First-principles data

CuReO₄ (Cmcm) by HSE06 hybrid DFT -> calculated band gap 1.80 eV
Ni(NO3)2 (P3221) by r²SCAN+U+rVV10 -> density 1.99 g/cm³, energy above competing phases 76 meV/atom
Li₂ZrN₂ (P-3m1) by r²SCAN+D4 -> density 4.41 g/cm³, energy above competing phases -117 meV/atom
Ba₃TaF₁₁ (Cmcm) by a learned potential, on a structure that the potential relaxed and DFT didn't -> volume by a learned potential, on a structure that it relaxed and DFT didn't 14.35 Å³ per atom, formation energy by a learned potential, on a structure that it relaxed and DFT didn't -3.929 eV per atom, energy above rivals by a learned potential, on a structure that it relaxed and DFT didn't 13 meV per atom
Ca₃Pt₂ (P4/mbm), (201) facet by r2SCAN meta-GGA -> surface energy 0.81 J/m2
CsYCdS₃ (Cmcm) by r²SCAN+rVV10 -> volume 28.2 Å³/atom
LuFeC2 (Amm2) by DFT (PBEsol) -> bulk modulus 185 GPa
NbTeSeI₂ (P-1) by r²SCAN+rVV10 -> bulk modulus 23 GPa